| Crystal | Symmetry | Method | Remark | Enthalpy of formation [eV per atom] |
|---|---|---|---|---|
| Pd-Au-Cu compound Pd6AuCu | P4/mmm | PET-MAD-S 1.6 (machine-learned potential) | - | -0.05 |
| Pb3Sn2SeTe4 | Cm | PET-OMat-S (machine-learned potential) | - | -0.39 |
| platinum silicide Pt2Si3 | P63/mmc | r2SCAN-L | - | -0.39 |
| calcium platinum selenide CaPtSe3 | P63/mmc | SCAN | doubtful: it includes the strain energy of another functional's geometry | -0.81 |